Calculated properties

cubic VCo7 [Fm-3m]; r²SCAN, with independent particles; film k at 365 nm: 3.81; thin-film refractive index (n) at λ = 365 nm: 2.37
FeNb3Se6 [P6322]; r²SCAN, with independent particles; film k at 365 nm: 1.66; thin-film refractive index (n) at λ = 365 nm: 2.87
Sc4SiTe3 [P2/c]; r²SCAN+rVV10, with independent particles; film k at 365 nm: 1.61; thin-film refractive index (n) at λ = 365 nm: 2.84
orthorhombic CaGa [Cmcm]; r²SCAN, with independent particles; film k at 365 nm: 2.30; thin-film refractive index (n) at λ = 365 nm: 1.32
monoclinic Y6CN2 [C2/m]; r²SCAN+rVV10, with independent particles; film k at 365 nm: 1.20; thin-film refractive index (n) at λ = 365 nm: 2.39
monoclinic Y5Os2O12 [C2/m]; r²SCAN with the gap of HSE06, with independent particles; film k at 365 nm: 0.06; thin-film refractive index (n) at λ = 365 nm: 2.44
cubic PmSe [Fm-3m]; r²SCAN+rVV10, with independent particles; film k at 365 nm: 0.35; thin-film refractive index (n) at λ = 365 nm: 1.83
tetragonal MoO(PO4) [P4/n]; r²SCAN+rVV10 with the gap of HSE06, with independent particles; film k at 365 nm: 0.22; thin-film refractive index (n) at λ = 365 nm: 2.08
Sr2Mn2Sb2O [P63/mmc]; r²SCAN+rVV10 with the gap of HSE06, with independent particles; film k at 365 nm: 1.92; thin-film refractive index (n) at λ = 365 nm: 2.78
orthorhombic Er3TlS [Pnma]; r²SCAN, with independent particles; film k at 365 nm: 1.69; thin-film refractive index (n) at λ = 365 nm: 2.03
triclinic ZnNi3B4O10 [P1]; r²SCAN+U with the gap of HSE06, with independent particles; film k at 365 nm: 0.00; thin-film refractive index (n) at λ = 365 nm: 1.84
monoclinic CuAuSe3 [C2/c]; r²SCAN, with independent particles; film k at 365 nm: 1.27; thin-film refractive index (n) at λ = 365 nm: 2.55
orthorhombic Sr3Au4Sn4 [Immm]; r²SCAN, with independent particles; film k at 365 nm: 2.67; thin-film refractive index (n) at λ = 365 nm: 2.03
CaPd6Sn4 [P-6m2]; r²SCAN+rVV10, with independent particles; film k at 365 nm: 2.29; thin-film refractive index (n) at λ = 365 nm: 1.85
rhombohedral Ba6Ni5O15 [R32]; r²SCAN with the gap of HSE06, with independent particles; film k at 365 nm: 0.10; thin-film refractive index (n) at λ = 365 nm: 2.62
orthorhombic Tl2PdSe2 [Pbam]; r²SCAN+rVV10, with independent particles; film k at 365 nm: 2.17; thin-film refractive index (n) at λ = 365 nm: 2.87
rhombohedral Y2CH [R-3m]; r²SCAN, with independent particles; film k at 365 nm: 1.75; thin-film refractive index (n) at λ = 365 nm: 2.52
tetragonal MgAl2GeN4 [I-42m]; r²SCAN with the gap of HSE06, with independent particles; film k at 365 nm: 0.00; thin-film refractive index (n) at λ = 365 nm: 2.19
rhombohedral Y8ZrN6 [R-3]; r²SCAN, with independent particles; film k at 365 nm: 0.84; thin-film refractive index (n) at λ = 365 nm: 1.87
rhombohedral Sc3ZrO [R3m]; r²SCAN, with independent particles; film k at 365 nm: 2.20; thin-film refractive index (n) at λ = 365 nm: 2.06
CaLuMn4Si4 [P4/mmm]; r²SCAN, with independent particles; film k at 365 nm: 2.45; thin-film refractive index (n) at λ = 365 nm: 2.70
rhombohedral AgZn3V4O12 [R-3]; r²SCAN+U with the gap of HSE06, with independent particles; film k at 365 nm: 1.04; thin-film refractive index (n) at λ = 365 nm: 3.00
orthorhombic Gd2Ni2In [Cmmm]; r²SCAN, with independent particles; film k at 365 nm: 2.56; thin-film refractive index (n) at λ = 365 nm: 2.17
double perovskite bismuth nickel manganese oxide [P2_1/c]; r²SCAN with the gap of HSE06, with independent particles; film k at 365 nm: 1.05; thin-film refractive index (n) at λ = 365 nm: 3.44